{"formula": "Cu (111), bare", "case": "(cyclopentadienyl)tris(dimethylamido)hafnium adsorbed on a full inhibitor layer of (dimethylamino)dimethyl(octyl)silane (bound by SiMe2(nOct)(NMe2) → SiC12H28N* + ½ H2; 1.3 per nm²), 1.48 nm² surface unit cell", "xc": "r2SCAN+rVV10", "remark": "not checked against measurements", "molecular adsorption energy (negative if bound) [eV]": -0.77}
{"formula": "Ru(0001), with a quarter layer of O in hcp hollows (2×2)", "case": "bis(ethylcyclopentadienyl)ruthenium adsorbed on a full inhibitor layer of butanethiol (bound by BuSH → C4H9S* + ½ H2; 5.7 per nm²), less one molecule per cell,, 1.76 nm² cell", "xc": "r2SCAN+rVV10", "remark": "not checked against measurements; the reference layer relaxed to a lower form", "molecular adsorption energy (negative if bound) [eV]": -0.60}
{"formula": "W (110), bare", "case": "WF6 adsorbed, 1.13 nm² surface unit cell", "xc": "RPBE//r2SCAN+rVV10", "remark": "not checked against measurements; a lower, reacted state exists", "molecular adsorption energy (negative if bound) [eV]": -0.38}
{"formula": "Mo (110), bare", "case": "MoF6 adsorbed on a full inhibitor layer of butanal (bound by butanal → C4H7O* + ½ H2; 5.9 per nm²), 1.54 nm² surface unit cell", "xc": "r2SCAN+rVV10", "remark": "not checked against measurements; the adsorbed precursor is ionized, so this holds only at about one per cell", "molecular adsorption energy (negative if bound) [eV]": -1.69}
{"formula": "amorphous SiO2 with 4.1 OH per nm², carrying the product of O-H* + Ru(cymene)(chd) → O-Ru(cymene)(chd·H)*", "case": "H2 adsorbed, 1.45 nm² cell", "xc": "ωB97M-V//r2SCAN+rVV10", "remark": "not checked against measurements; one patch of a glass that a learned potential made; the precursor's own reaction is doubtful; the slab has a lower form", "molecular adsorption energy (negative if bound) [eV]": -0.18}
{"formula": "clean (100)-oriented TiN surface", "case": "tricarbonyl(trimethylenemethane)ruthenium adsorbed on a full inhibitor layer of diethyl sulfide (bound by Et2S → C2H5S* + C2H5*; 2.2 per nm²), less one molecule per cell,, 1.78 nm² surface unit cell", "xc": "r2SCAN+rVV10", "remark": "not checked against measurements", "molecular adsorption energy (negative if bound) [eV]": -1.13}
{"formula": "amorphous Al2O3 with 7.2 OH per nm²", "case": "MoO2Cl2 adsorbed on a full inhibitor layer of acetic acid (bound by AcOH + OH* → C2H3O2* + H2O; 5.4 per nm²), 1.11 nm² cell", "xc": "rev-vdW-DF2//r2SCAN+rVV10", "remark": "not checked against measurements; one patch of a glass that a learned potential made; the reference layer relaxed to a lower form; the slab has a lower form", "molecular adsorption energy (negative if bound) [eV]": -0.73}
{"formula": "W native oxide, modeled as a-WO3 with 4.1 OH/nm²", "case": "MoCl5 adsorbed on a full inhibitor layer of trimethoxy(propyl)silane (bound by Si(nPr)(OMe)3 + H* → SiC5H13O2* + CH4O; 2.0 per nm²), 1.46 nm² surface unit cell", "xc": "rev-vdW-DF2//r2SCAN+rVV10", "remark": "not checked against measurements; one patch of a glass that a learned potential made", "molecular adsorption energy (negative if bound) [eV]": -0.50}
{"formula": "amorphous Si3N4 with 4.3 NH2 and 4.3 NH per 100 Å² of surface", "case": "dicobalt hexacarbonyl tert-butylacetylene adsorbed, 1.16 nm² surface unit cell", "xc": "HSE06-D3(BJ)//r2SCAN+rVV10", "remark": "not checked against measurements; a lower, reacted state exists; one patch of a glass that a learned potential made; the slab has a lower form", "molecular adsorption energy (negative if bound) [eV]": -1.06}
{"formula": "amorphous HfO2 surface with an OH density of 6.7 nm⁻²", "case": "(cyclopentadienyl)tris(dimethylamido)hafnium adsorbed on a full inhibitor layer of CF3COOH (bound by CF3COOH + OH* → C2O2F3* + H2O; 4.2 per nm²), less one molecule per cell,, 1.19 nm² surface unit cell", "xc": "rev-vdW-DF2//r2SCAN+rVV10", "remark": "not checked against measurements; one patch of a glass that a learned potential made", "molecular adsorption energy (negative if bound) [eV]": -0.66}
{"formula": "bare Co(0001)", "case": "bis(ethylcyclopentadienyl)ruthenium adsorbed on a full inhibitor layer of trimethoxy(propyl)silane (bound by Si(nPr)(OMe)3 → SiC6H15O3* + ½ H2; 1.4 per nm²), less one molecule per cell,, 1.47 nm² cell", "xc": "r2SCAN+rVV10", "remark": "not checked against measurements", "molecular adsorption energy (negative if bound) [eV]": -1.23}